First-principles data

formula & case & method & remark & infrared intensity per cell for polarization perpendicular to the surface [km/mol] \\
\hline
SiO2(101) (α-cristobalite, 4.9 single silanols/nm²) & band of the Si-O stretch of O bonded to Ru and Si (one mode per cell) at the reacting site after the step O-H* + RuCp2 → O-Ru(C5H5)* + CpH, slab model with a cell area of 1.6 nm² & rev-vdW-DF2 & not checked against measurements; the product may have lower forms & 220 \\